DFT results

Compound & Space group & Method & Magnetic moment [μ_B/atom] \\
\hline
Li$_2$BaTiO$_4$ & No. 121 & DFT-r2SCAN & 0.00 \\
LiFeRhO$_4$ & No. 74 & r²SCAN+U & 0.57 \\
K3SbSe4 & R3c & DFT-r2SCAN & 0.00 \\
Ca$_2$MgNi$_7$B$_2$ & No. 166 & DFT-r2SCAN & 0.00 \\
Rb2AuP & Cmcm & DFT-PBE & 0.00 \\
Nb$_5$Pt$_6$Sn$_6$ & No. 8 & DFT-PBE & 0.00 \\
LaPtAuSn & No. 216 & DFT-PBE & 0.00 \\
CaCuSn & No. 194 & DFT-PBE & 0.00 \\